Q: What does r2SCAN with the coupling to phonons give for RaBa [Pm-3m]?
A: The Sommerfeld coefficient γ in r2SCAN is 6.13 mJ/(mol K²).

Task: estimate the r2SCAN with the coupling to phonons result for Pt$_{4}$Zn$_{5}$Ge$_{3}$ [#215].
Answer: Sommerfeld coefficient γ in r2SCAN 23.91 mJ/(mol K²)

Task: estimate the r2SCAN with the coupling to phonons result for Y$_{2}$SiS [#141].
Answer: Sommerfeld coefficient γ in r2SCAN 1.60 mJ/(mol K²)

Task: estimate the r2SCAN with the coupling to phonons result for LiAu8 [I4/mmm].
Answer: Sommerfeld coefficient γ in r2SCAN 7.29 mJ/(mol K²)